| formula | case | theory | remark | result |
|---|---|---|---|---|
| amorphous In-Ga-Zn-O (In:Ga:Zn = 4:2:3) | Ga atom (neighbours O at 1.84, 1.86 and 1.88 Å; H at 1.72 and 1.91 Å; nearest metal In at 3.02 Å; 1.72 Å from the defect) at an O vacancy holding two H (charge 0; as two H on metals; the missing O was bonded to 2 In and 2 Ga; nearest metals Ga at 1.7 Å, Ga at 2.2 Å, In at 2.4 Å, In at 2.4 Å and Zn at 3.6 Å) | r²SCAN | not checked against measurements; a learned potential made the glass; with the core hole its sign may differ | initial-state Ga 1s core-level binding energy shift relative to the Ga average in the defect-free film 0.44 eV; Ga 1s binding energy shift in the initial-state approximation, relative to the same atom without the defect 0.30 eV |
| amorphous Ga-Zn mixed oxide with a molar Ga-to-Zn ratio of 5:1 | Ga atom (bonded to 4 O; to 5 O without the defect; 3.00 Å from the defect) at interstitial H (charge -1; as H on metal; nearest metals Ga at 1.6 Å, Ga at 2.5 Å, Ga at 2.8 Å, Ga at 3.0 Å and Ga at 3.3 Å) | r²SCAN | not checked against measurements; a learned potential made the glass; usually not the lowest form at this charge; without the cell's charged background, about 0.2 eV higher per unit of positive charge; with the core hole its sign may differ | initial-state Ga 1s core-level binding energy shift relative to the Ga average in the defect-free film -0.10 eV; Ga 1s binding energy shift in the initial-state approximation, relative to the same atom without the defect 0.14 eV |
| a-InGaZnO4 cooled at a rate of 3 × 10¹² K/s | Ga atom (bonded to 5 O; 3.29 Å from the defect) at an O vacancy holding one H (charge +1; as H on metal; the missing O was bonded to 1 Ga and 2 Zn; nearest metals Ga at 1.5 Å, Zn at 2.0 Å, Zn at 2.6 Å, Ga at 2.9 Å and Ga at 2.9 Å) | r²SCAN | not checked against measurements; a learned potential made the glass; includes a lasting rearrangement of the glass; without the cell's charged background, about 0.2 eV higher per unit of positive charge; with the core hole its sign may differ | initial-state Ga 1s core-level binding energy shift relative to the Ga average in the defect-free film -0.02 eV; Ga 1s binding energy shift in the initial-state approximation, relative to the same atom without the defect -0.28 eV |
| amorphous In-Ga oxide (In:Ga = 1:1) | Ga atom (bonded to 6 O; 3.63 Å from the defect) at interstitial H (charge +1; as a hydroxyl; nearest metals Ga at 2.3 Å, Ga at 2.3 Å, Ga at 2.5 Å, Ga at 2.9 Å and In at 3.2 Å) | r²SCAN | not checked against measurements; a learned potential made the glass; without the cell's charged background, about 0.2 eV higher per unit of positive charge; with the core hole its sign may differ | initial-state Ga 1s core-level binding energy shift relative to the Ga average in the defect-free film 0.10 eV; Ga 1s binding energy shift in the initial-state approximation, relative to the same atom without the defect 0.18 eV |
| amorphous Ga-Zn mixed oxide with a molar Ga-to-Zn ratio of 1:2 | Ga atom (bonded to 4 O; 2.80 Å from the defect) at interstitial H (charge +1; as a hydroxyl; nearest metals Ga at 2.4 Å, Zn at 2.5 Å, Zn at 2.6 Å, Ga at 2.8 Å and Zn at 3.1 Å) | r²SCAN | not checked against measurements; a learned potential made the glass; without the cell's charged background, about 0.2 eV higher per unit of positive charge; with the core hole its sign may differ | initial-state Ga 1s core-level binding energy shift relative to the Ga average in the defect-free film 0.16 eV; Ga 1s binding energy shift in the initial-state approximation, relative to the same atom without the defect 0.10 eV |
| amorphous In-Ga-Zn-O (In:Ga:Zn = 1:3:2) | Ga atom (bonded to 4 O; 3.94 Å from the defect) at an O vacancy (charge +2; the missing O was bonded to 1 In, 1 Ga and 1 Zn; nearest metals Zn at 1.7 Å, Ga at 2.0 Å, In at 2.3 Å, Ga at 2.6 Å and Ga at 2.8 Å) | r²SCAN | not checked against measurements; a learned potential made the glass; without the cell's charged background, about 0.2 eV higher per unit of positive charge; with the core hole its sign may differ | initial-state Ga 1s core-level binding energy shift relative to the Ga average in the defect-free film 0.32 eV; Ga 1s binding energy shift in the initial-state approximation, relative to the same atom without the defect 0.41 eV |
| am-Ga2O3 | Ga atom (bonded to 5 O; 3.36 Å from the defect) at an O vacancy holding two H (charge 0; as two H on metals; the missing O was bonded to 4 Ga; nearest metals Ga at 1.8 Å, Ga at 2.1 Å, Ga at 2.2 Å, Ga at 2.3 Å and Ga at 3.2 Å) | r²SCAN | not checked against measurements; a learned potential made the glass; with the core hole its sign may differ | initial-state Ga 1s core-level binding energy shift relative to the Ga average in the defect-free film -0.06 eV; Ga 1s binding energy shift in the initial-state approximation, relative to the same atom without the defect -0.06 eV |
| amorphous Ga-Zn oxide (Ga:Zn = 2:1) | Ga atom (bonded to 4 O; 3.65 Å from the defect) at an O vacancy (charge 0; the missing O was bonded to 2 Ga and 1 Zn; nearest metals Ga at 1.5 Å, Ga at 1.7 Å, Zn at 2.2 Å, Ga at 3.2 Å and Ga at 3.3 Å) | r²SCAN | not checked against measurements; a learned potential made the glass; with the core hole its sign may differ | initial-state Ga 1s core-level binding energy shift relative to the Ga average in the defect-free film -0.52 eV; Ga 1s binding energy shift in the initial-state approximation, relative to the same atom without the defect -0.06 eV |
| amorphous In-Ga-Zn oxide (In:Ga:Zn = 1:4:1) | Ga atom (bonded to 5 O; 3.72 Å from the defect) at an O vacancy (charge +2; the missing O was bonded to 1 In and 2 Ga; nearest metals In at 2.2 Å, Ga at 2.7 Å, Ga at 2.8 Å, In at 3.3 Å and Ga at 3.5 Å) | r²SCAN | not checked against measurements; a learned potential made the glass; without the cell's charged background, about 0.2 eV higher per unit of positive charge; with the core hole its sign may differ | initial-state Ga 1s core-level binding energy shift relative to the Ga average in the defect-free film 0.01 eV; Ga 1s binding energy shift in the initial-state approximation, relative to the same atom without the defect -0.18 eV |
| amorphous In-Ga-Zn oxide (In:Ga:Zn = 1:1:4) | Ga atom (neighbours O at 1.87, 1.92, 1.94, 1.95 and 2.02 Å; nearest metal Zn at 2.99 Å; 2.47 Å from the defect) at interstitial H (charge +1; as a hydroxyl; nearest metals Ga at 2.5 Å, Zn at 2.5 Å, Zn at 2.6 Å, Zn at 2.7 Å and In at 2.8 Å) | r²SCAN | not checked against measurements; a learned potential made the glass; without the cell's charged background, about 0.2 eV higher per unit of positive charge; with the core hole its sign may differ | initial-state Ga 1s core-level binding energy shift relative to the Ga average in the defect-free film 0.19 eV; Ga 1s binding energy shift in the initial-state approximation, relative to the same atom without the defect 0.23 eV |
| amorphous In-Ga-Zn-O (In:Ga:Zn = 2:1:2) | Ga atom (bonded to 6 O; 3.96 Å from the defect) at an O vacancy (charge 0; the missing O was bonded to 1 In and 2 Ga; nearest metals Ga at 1.2 Å, In at 1.9 Å, Ga at 2.1 Å, Ga at 3.3 Å and Zn at 3.4 Å) | r²SCAN | not checked against measurements; a learned potential made the glass; it may ionize in a larger cell; with the core hole its sign may differ | initial-state Ga 1s core-level binding energy shift relative to the Ga average in the defect-free film -0.01 eV; Ga 1s binding energy shift in the initial-state approximation, relative to the same atom without the defect 0.09 eV |
| amorphous In-Ga-Zn oxide (In:Ga:Zn = 2:1:1) | Ga atom (neighbours O at 1.81, 1.86, 1.87 and 1.89 Å; nearest metal Ga at 2.98 Å), defect-free, quenched sample 4 | r²SCAN | not checked against measurements; a learned potential made the glass | initial-state Ga 1s core-level binding energy shift relative to the Ga average in the defect-free film -0.10 eV |
| amorphous Ga-Zn mixed oxide with a molar Ga-to-Zn ratio of 1:1 | Ga atom (bonded to 4 O; 2.93 Å from the defect) at interstitial H (charge -1; as H on metal; nearest metals Zn at 1.6 Å, Ga at 2.2 Å, Ga at 2.4 Å, Ga at 2.9 Å and Ga at 3.0 Å) | r²SCAN | not checked against measurements; a learned potential made the glass; usually not the lowest form at this charge; without the cell's charged background, about 0.2 eV higher per unit of positive charge; with the core hole its sign may differ | initial-state Ga 1s core-level binding energy shift relative to the Ga average in the defect-free film 0.02 eV; Ga 1s binding energy shift in the initial-state approximation, relative to the same atom without the defect -0.10 eV |
| amorphous In-Ga-Zn-O (In:Ga:Zn = 1:2:1) | Ga atom (bonded to 4 O; to 5 O without the defect; 3.85 Å from the defect) at an O vacancy (charge +2; the missing O was bonded to 1 In, 2 Ga and 1 Zn; nearest metals Ga at 2.4 Å, Zn at 2.5 Å, In at 2.5 Å, Ga at 2.8 Å and Ga at 3.6 Å) | r²SCAN | not checked against measurements; a learned potential made the glass; without the cell's charged background, about 0.2 eV higher per unit of positive charge; with the core hole its sign may differ | initial-state Ga 1s core-level binding energy shift relative to the Ga average in the defect-free film -0.01 eV; Ga 1s binding energy shift in the initial-state approximation, relative to the same atom without the defect 0.02 eV |
| amorphous In-Ga mixed oxide with a molar In-to-Ga ratio of 1:2 | Ga atom (bonded to 4 O; 3.97 Å from the defect) at an O vacancy (charge +2; the missing O was bonded to 4 Ga; nearest metals Ga at 2.1 Å, Ga at 2.1 Å, Ga at 2.1 Å, Ga at 2.2 Å and Ga at 3.3 Å) | r²SCAN | not checked against measurements; a learned potential made the glass; without the cell's charged background, about 0.2 eV higher per unit of positive charge; with the core hole its sign may differ | initial-state Ga 1s core-level binding energy shift relative to the Ga average in the defect-free film 0.42 eV; Ga 1s binding energy shift in the initial-state approximation, relative to the same atom without the defect 0.43 eV |
| amorphous In-Ga-Zn-O (In:Ga:Zn = 3:2:1) | Ga atom (bonded to 4 O; to 5 O without the defect; 2.14 Å from the defect) at an O vacancy holding one H (charge +1; as H on metal; the missing O was bonded to 2 In and 2 Ga; nearest metals Ga at 2.1 Å, In at 2.2 Å, In at 2.2 Å, Ga at 2.4 Å and In at 3.5 Å) | r²SCAN | not checked against measurements; a learned potential made the glass; without the cell's charged background, about 0.2 eV higher per unit of positive charge; with the core hole its sign may differ | initial-state Ga 1s core-level binding energy shift relative to the Ga average in the defect-free film 0.15 eV; Ga 1s binding energy shift in the initial-state approximation, relative to the same atom without the defect 0.24 eV |
| amorphous In-Ga mixed oxide with a molar In-to-Ga ratio of 1:5 | Ga atom (bonded to 5 O; 2.36 Å from the defect) at interstitial H (charge +1; as a hydroxyl; nearest metals Ga at 2.4 Å, Ga at 2.5 Å, In at 2.5 Å, Ga at 2.8 Å and Ga at 2.9 Å) | r²SCAN | not checked against measurements; a learned potential made the glass; without the cell's charged background, about 0.2 eV higher per unit of positive charge; with the core hole its sign may differ | initial-state Ga 1s core-level binding energy shift relative to the Ga average in the defect-free film 0.52 eV; Ga 1s binding energy shift in the initial-state approximation, relative to the same atom without the defect 0.42 eV |